{"formula": "Hg2SnPbP4", "sg": "I-4, No. 82", "xc": "DFT-LDA", "energy of formation [eV/atom]": 0.10}
{"formula": "ordered In0.2Al0.8P0.6As0.4", "sg": "Imm2, No. 44", "xc": "SevenNet-l3i5 (machine-learned potential)", "remark": "without LO-TO splitting", "top optical phonon [cm-1]": 417}
{"formula": "cinnabar-type cadmium telluride", "case": "uniaxial [1-100] strain of +0.5%", "xc": "GGA-PBEsol", "energy relative to the unstrained cell [meV/atom]": 0.062, "uniaxial stress, positive in tension [GPa]": 0.211}
{"formula": "RuCuAl2", "sg": "Fm-3m, No. 225", "xc": "SCAN", "energy of formation [eV/atom]": -0.59}